First-principles data

Calculations on tetragonal Pb3STe2 [I4/mmm] (I4/mmm ordering) with PET-OMat-S (machine-learned potential) yield a volume of 32.8 Å3/atom.
With PET-MAD-S 1.6 (machine-learned potential), we obtain for trigonal Al2GaInSb4 [P3m1] (-3% (0001) biaxial strain) an elastic strain energy of 19.29 meV atom⁻¹ and an average in-plane stress (σ_xx + σ_yy)/2 (tensile > 0) of -3.459 GPa.
With PET-OMat-S+D3(BJ) (machine-learned potential), we obtain for InSb3Se2Te4 [Cm] (remark: without LO-TO splitting) a top zone-centre optical mode of 175 cm⁻¹.
Calculations on GeSi2O6 [C2] (-2.4% uniaxial strain along [001], other dimensions held) with DFT-PBE yield an average distance from each atom to its closest neighbor of 1.643 Å.